DFT results

Q: What does rev-vdW-DF2 give for Ti_Mo with an adjacent S vacancy in freestanding single-layer 2H-MoS2 (remark: not checked against measurements)?
A: The binding energy (positive if they attract) (between neutral defects) is 0.43 eV.